At the DFT-HSE06 level, Zr3S5Te (P31m, no. 157) (remark: doubtful: it includes the strain energy of another functional's geometry) shows a formation enthalpy of -1.63 eV per atom. At the DFT-PBEsol level, Bi3Cu4Ag4Sb (P-43m, no. 215) shows a formation enthalpy of 0.11 eV per atom. At the DFT-r2SCAN level, Ge5SSe4 (I4/mmm, no. 139) shows a formation enthalpy of -0.13 eV per atom. At the DFT (LDA) level, TlGaSrS4 (P4/nbm, no. 125) shows a formation enthalpy of -0.99 eV per atom. At the DFT-r2SCAN level, Al2ZnAu5 (Cmmm, no. 65) shows a formation enthalpy of -0.24 eV per atom. According to DFT (LDA), TaNb3C2P2 (P3m1) (remark: doubtful: it includes the strain energy of another functional's geometry) has a formation enthalpy of -0.90 eV per atom. According to DFT-PBEsol, MgNb2Ti (P4/mmm) has a formation enthalpy of 0.15 eV per atom. According to DFT-r2SCAN, stannite-type SnCu2MgS4 has a formation enthalpy of -0.75 eV per atom. According to DFT-HSE06, AgCuF6 (P312) has a formation enthalpy of -1.17 eV per atom. According to DFT-r2SCAN, VCu2Te3S (Cm, no. 8) (remark: doubtful: it includes the strain energy of another functional's geometry) has a formation enthalpy of -0.32 eV per atom. At the MACE-MPA-0 (machine-learned potential) level, HfWS2Se2 (R3m, no. 160) (remark: doubtful: it includes the strain energy of another functional's geometry) shows a formation enthalpy of -0.91 eV per atom. At the optB88-vdW level, In2Sr2O5 (C2/m, no. 12) (remark: doubtful: it includes the strain energy of another functional's geometry) shows a formation enthalpy of -2.34 eV per atom. According to DFT-PBEsol, Pt3Cd2Si (R-3m, no. 166) has a formation enthalpy of -0.49 eV per atom. At the DFT-r2SCAN level, Cd3ZnRhSc (R3m, no. 160) shows a formation enthalpy of -0.19 eV per atom. At the SCAN+rVV10 level, BeCs2O2 (I4/mmm, no. 139) shows a formation enthalpy of -1.97 eV per atom. At the DFT-HSE06 level, LuNa3BrCl5 (P1, no. 1) shows a formation enthalpy of -2.11 eV per atom. According to SCAN, BaHfIrAl (F-43m) has a formation enthalpy of 0.04 eV per atom. At the DFT (LDA) level, Ca3Zn3BiSb2H3 (R3) shows a formation enthalpy of -0.61 eV per atom. According to DFT (LDA), Al2Hf4CF (P-3m1, no. 164) (remark: doubtful: it includes the strain energy of another functional's geometry) has a formation enthalpy of -0.88 eV per atom. According to BEEF-vdW, SnIn2Ni3 (R32, no. 155) has a formation enthalpy of -0.09 eV per atom. According to SevenNet-l3i5 (machine-learned potential), SrCa2Sb2 (P-3m1) has a formation enthalpy of -1.01 eV per atom. At the r2SCAN+rVV10 level, CdAg2SiO4 (I-42m, no. 121) shows a formation enthalpy of -1.49 eV per atom. According to PET-MAD-S 1.6 (machine-learned potential), Pb2CGe (P3m1, no. 156) has a formation enthalpy of 0.98 eV per atom. At the DFT-r2SCAN level, Nb6CN2 (P312, no. 149) shows a formation enthalpy of -0.93 eV per atom.